DFT results

compound & case & functional & remark & ionization energy [eV] \\
\hline
ScAsSe$_2$Te & nanosheet, lattice fixed to that of ScSbSe$_2$Te & HSE06 & doubtful & 5.25 \\
zirconium nitride bromide (ZrNBr) & nanosheet & RPBE & - & 6.30 \\
MoWO$_6$ & nanosheet & r²SCAN & doubtful & 9.07 \\
ZrBr2 & sheet & r²SCAN & - & 4.55 \\
gallium chloride (GaCl$_3$) & nanosheet, lattice fixed to that of ScCl$_3$ & PBEsol & - & 8.11 \\
ZrPbBr$_6$ & nanosheet, -3% in-plane biaxial strain & rSCAN & - & 7.19 \\
WMoS$_4$ & nanosheet, +1.5% in-plane biaxial strain & HSE06 & - & 6.22 \\
Sb$_4$SeTe$_5$ & nanosheet, +0.5% in-plane biaxial strain & PBE & - & 5.00 \\
SnGeSe$_4$ & nanosheet & LDA & - & 6.03 \\
GST-124 (GeSb$_2$Te$_4$) & nanosheet, uniaxial strain of +0.5% in the sheet plane, transverse to the shortest primitive vector & r²SCAN & doubtful & 4.67 \\
germanium(II) selenide (GeSe) & nanosheet, -3% in-plane biaxial strain & HSEsol & doubtful: the k-points may have missed a band edge, or a crossing of bands & 3.97 \\
GeBi$_2$Te$_4$ & nanosheet & LDA & doubtful & 5.36 \\
As2S3 & sheet & TPSS & - & 5.47 \\
Bi2Sb2Te3Se3 & sheet, +0.8% biaxial strain in its plane & r2SCAN+D3(BJ) & - & 5.55 \\
GaIn$_3$Se$_3$S & nanosheet, +2.4% in-plane biaxial strain & HSE06@PBE & - & 6.36 \\
Zr2S2SeTe & sheet & PBE & - & 5.61 \\
gallium monosulfide (GaS) & nanosheet, +3% in-plane biaxial strain & PBE & - & 6.09 \\
W3S5Se & sheet & BLYP & doubtful & 5.26 \\
In2SeS & sheet & r²SCAN & - & 6.39 \\
Mo$_2$SSe$_3$ & nanosheet & PBE & doubtful & 5.64 \\
Ba3SnO4 & sheet, on the lattice of Sr3SnO4 & PBE & doubtful & 2.81 \\
Sn2ZrS6 & sheet & r²SCAN & - & 7.20 \\
indium(II) sulfide (InS) & nanosheet & HSE06 & - & 6.89 \\
CdCaCl$_4$ & nanosheet, +3% in-plane uniaxial strain perpendicular to the shortest lattice vector, other dimensions fixed & r²SCAN & - & 8.41 \\